| Crystal | Space group | Theory | Theoretical Eg (direct) [eV] |
|---|---|---|---|
| Na2TeO4 | Cmcm | PBEsol | 2.227 |